First-principles data

BaY2CuO5 (space group Pnma) by r²SCAN+U => mean atoms-in-molecules (AIM) basin volume for Ba 22.7 Å³, mean atoms-in-molecules (AIM) basin volume for Y 12.0 Å³, mean atoms-in-molecules (AIM) basin volume for Cu 9.8 Å³, mean atoms-in-molecules (AIM) basin volume for O 13.3 Å³
Gd2HgPb3 (space group Cmmm) by r2SCAN => mean atoms-in-molecules (AIM) basin volume for Gd 20.4 Å³, mean atoms-in-molecules (AIM) basin volume for Hg 28.2 Å³, mean atoms-in-molecules (AIM) basin volume for Pb 32.3 Å³
LiEuBi (space group Pnma) by r²SCAN+rVV10 => partial DOS of Eu 5d states at E_F per eV and Eu atom 0.12, partial DOS of Eu 4f states at E_F per eV and Eu atom 0.14, partial DOS of Bi 6s states at E_F per eV and Bi atom 0.001, partial DOS of Bi 6p states at E_F per eV and Bi atom 0.032
Sr2AgGa4Al3 (space group P-4m2) by r2SCAN => mean atoms-in-molecules (AIM) basin volume for Sr 19.4 Å³, mean atoms-in-molecules (AIM) basin volume for Ag 23.5 Å³, mean atoms-in-molecules (AIM) basin volume for Ga 26.7 Å³, mean atoms-in-molecules (AIM) basin volume for Al 14.8 Å³
Gd3MnB7 (space group Cmcm) by r2SCAN => electronic density of states at the Fermi level N(E_F) 0.26 per eV per atom
BiCo₅Zr₁₂ (space group #71) by r2SCAN => computed E_g 0.00 eV
SrCa3Au (space group P21/m) by r2SCAN => perceptual lightness L* 85, a* 1, b* value 5, C* (CIELAB color) 5
Fe₄NZn (space group #15) by r2SCAN => electric field gradient V_zz at Zn 1.69 ×10²¹ V/m², zinc electric field gradient (EFG) asymmetry parameter 0.51, magnitude of e²qQ/h at the Zn site 5.00 MHz, highest NQR transition frequency for Zn 1.43 MHz, electric field gradient V_zz at N -1.33 ×10²¹ V/m², nitrogen electric field gradient (EFG) asymmetry parameter 0.49